Simulation summary

With r2SCAN, we obtain for an O atom (bonded to 3 Ga at 1.84 to 2.03 Å) (the lower in coupling of 2 such) in a-In-Ga-O (cation ratio In:Ga = 1:5) (defect-free, melt-quenched sample 3) (remark: such values missed their lab check; a learned potential made the glass) a quadrupole coupling C_Q of ¹⁷O of 4.62 MHz and a field-gradient asymmetry η of 0.09.